{"compound": "Mg3Mo7O24(001)", "space_group": "P21", "system": "on: anion, u: Mo 1.0", "method": "r2SCAN+U with 1 eV on Mo", "adsorption energy of atomic hydrogen on a surface anion [eV]": -2.05}
{"compound": "Mg2TaN3", "space_group": "Cmcm", "method": "r2SCAN", "shear modulus G [GPa]": 81, "Young's modulus of elasticity [GPa]": 207}
{"compound": "Y2CuO4", "space_group": "Cmce", "method": "r2SCAN+U", "formation energy [eV per atom]": -3.04}
{"compound": "Ta2WAgP2S2", "space_group": "P-6m2", "method": "PBEsol", "average volume per atom [Å³/atom]": 16.6}
{"compound": "TaMoSb3S4(001)", "space_group": "P-1", "method": "r2SCAN+D4", "E_vac − EF [eV]": 4.65}
{"compound": "Co4GaAl3", "space_group": "Im-3m", "method": "r2SCAN", "formation energy [eV per atom]": -0.45}
{"compound": "Hf4MoGe3(001)", "space_group": "I4/mcm", "method": "r2SCAN", "surface energy per unit area [J m⁻²]": 1.90}
{"compound": "Gd6AcSc7O14", "space_group": "R-3", "method": "r2SCAN", "magnetic moment per atom [μB per atom]": 0.00}
{"compound": "Ru2Nb3O10(010)", "space_group": "Pna21", "method": "r2SCAN", "E_vac − EF [eV]": 4.12}
{"compound": "CuZn2GaTe4", "space_group": "I-42m", "method": "r2SCAN", "compression modulus [GPa]": 52}
{"compound": "ordered CsGa0.5Al0.5Se2(110)", "space_group": "C2/c", "method": "r2SCAN", "surface energy per unit area [J m⁻²]": 0.31}
{"compound": "PdPt2RhSe4I2F2", "space_group": "P1", "system": "scheme: MBD-FI, parts: layers", "method": "HSE06+MBD-FI", "interlayer binding energy (HSE06+MBD-FI) [meV/Å^2]": 10.6}
{"compound": "ScHf2N", "space_group": "R3m", "method": "r2SCAN", "formation energy [eV per atom]": -1.08}
{"compound": "ordered Ba0.5Sr0.5Au2O4", "space_group": "I-4", "method": "r2SCAN", "density [g/cm³]": 9.20, "energy relative to the most stable decomposition products [meV atom⁻¹]": 4, "atomization energy per atom [eV per atom]": 4.06}
{"compound": "Ti2Co2SnTe", "space_group": "P-4m2", "method": "r2SCAN+rVV10", "magnetic moment per atom [μB per atom]": 0.00}
{"compound": "NbSe", "space_group": "P-43m", "method": "r2SCAN", "calculated minimum vertical gap between the valence and conduction bands [eV]": 0.27}